Ba$_{2}$GaInO$_{5}$ [Cm, #8] / HSE06 hybrid DFT / formation energy: -2.20 eV per atom
Mo$_{2}$ReSSe$_{5}$ [Cm, #8] / PET-OMat-S (machine-learned potential) (remark: doubtful: it includes the strain energy of another functional's geometry) / formation energy: -0.55 eV per atom
Bi$_{2}$CsCuK$_{4}$ [R-3m, #166] / DFT (PBEsol) / formation energy: -0.30 eV per atom
CdZn2Te3 [Imm2] / DFT-LDA (remark: doubtful: it includes the strain energy of another functional's geometry) / formation energy: -0.36 eV per atom